Computed values

[r2SCAN+U] Li4Fe2Zr2O9 (Pmma): net magnetization = 0.00 μ_B/atom
[DFT-r2SCAN] NaCu2O2(SO4)2 (C2/m): net magnetization = 0.07 μ_B/atom
[DFT-r2SCAN] rhombohedral Rb3InTeI4 (#160): net magnetization = 0.00 μ_B/atom
[DFT-r2SCAN] Cs3Pd(CN)3 (P-62m): net magnetization = 0.00 μ_B/atom
[r2SCAN+rVV10] trigonal RaSr2Bi2 (#164): net magnetization = 0.00 μ_B/atom
[DFT-r2SCAN] monoclinic Fe3Si2 (#12): net magnetization = 0.00 μ_B/atom
[DFT-r2SCAN] hexagonal MgHfSn (#194): net magnetization = 0.29 μ_B/atom
[DFT-r2SCAN] monoclinic CdFe2S4 (#7): net magnetization = 0.00 μ_B/atom